S3 Se3 Sn2 Zr1 (P3m1, No. 156), -0.5% biaxial strain in the (0001) plane / rVV10 (remark: without LO-TO splitting) / top zone-centre optical mode 305 1/cm
As1 Ga1 In2 Sb2 (P3m1, No. 156), +1.5% biaxial strain in the (0001) plane, other dimensions held / SevenNet-0+D3(BJ) (machine-learned potential) (remark: without LO-TO splitting) / top zone-centre optical mode 194 1/cm